DFT-LDA predicts that Ni2 P2 U1 in No. 139 has a density of states within about 0.4 eV of the Fermi level of 1.405 states/eV per atom, a spin polarisation near the Fermi level of 32.93 % and a largest spin moment on one atom of 1.159 μB.
r2SCAN+D3(BJ) gives Al1 Mo1 O8 Sr4 in No. 65 a density of states within about 0.4 eV of the Fermi level of 0.170 states/eV per atom and a spin polarisation near the Fermi level of 94.95 %.
HSE12s gives a neutral native As interstitial in As1 Ba2 Ga1 P1 in No. 59 (supercell of 30 atoms) a density of states within about 0.4 eV of the Fermi level of 0.269 states/eV per atom.
mBEEF gives As substituting for Bi in Au3Sn2Bi2 in C2/m (12.5% As) a density of states within about 0.4 eV of the Fermi level of 0.384 states/eV per atom.
rev-vdW-DF2 gives a neutral Ga antisite on the Hf site (14-fold site) in Cu1 Ga2 Hf6 in No. 189 (supercell of 27 atoms) a density of states within about 0.4 eV of the Fermi level of 0.860 states/eV per atom.
hybrid DFT (HSE06) predicts that a neutral Ag antisite on the Sc site (8-fold site) in Ag3 Pd1 Sc4 in No. 123 (supercell of 32 atoms) has a density of states within about 0.4 eV of the Fermi level of 0.595 states/eV per atom.
DFT (PBEsol) gives O substituting for N (site 1 of 2) in Mg3 N3 W1 in No. 63 (O doping level: 8.33%) a density of states within about 0.4 eV of the Fermi level of 0.203 states/eV per atom.
SCAN predicts that zirconium monosulfide in No. 129 has a density of states within about 0.4 eV of the Fermi level of 0.583 states/eV per atom.
DFT (PBEsol) predicts that Y substituting for U in Li1 N2 U1 in No. 141 (Y doping level: 12.5%) has a density of states within about 0.4 eV of the Fermi level of 0.851 states/eV per atom, a spin polarisation near the Fermi level of 50.95 %, a net spin moment of the cell of 4.998 μB and a largest spin moment on one atom of 0.754 μB.
DFT (r2SCAN) predicts that Ag1 Pt3 in No. 139 has a density of states within about 0.4 eV of the Fermi level of 1.036 states/eV per atom.
DFT (r2SCAN) predicts that a neutral Ge antisite on the Au site (next to 11 Au and 1 Ge) in Au8 Ge1 in No. 139 (supercell of 27 atoms) has a density of states within about 0.4 eV of the Fermi level of 0.319 states/eV per atom.
BEEF-vdW predicts that Au substituting for Pt (6-fold site) in UPt5 in F-43m (20% Au) has a density of states within about 0.4 eV of the Fermi level of 1.286 states/eV per atom, a spin polarisation near the Fermi level of 70.98 %, a net spin moment of the cell of 1.363 μB and a largest spin moment on one atom of 1.667 μB.
hybrid DFT (HSE06) gives a neutral Al vacancy defect in Al1 Au4 in No. 87 (supercell of 25 atoms) a density of states within about 0.4 eV of the Fermi level of 0.238 states/eV per atom.
MS-B86bl predicts that a neutral Al antisite on the La site in Al3 Au1 La2 Pd4 in No. 115 (supercell of 40 atoms) has a density of states within about 0.4 eV of the Fermi level of 0.565 states/eV per atom.
optPBE-vdW gives Al4 Co1 Ru1 Sc3 in No. 174 a density of states within about 0.4 eV of the Fermi level of 0.603 states/eV per atom.
DFT (PBEsol) gives TiTaCo2Al2Ni2 in Cm a density of states within about 0.4 eV of the Fermi level of 0.673 states/eV per atom.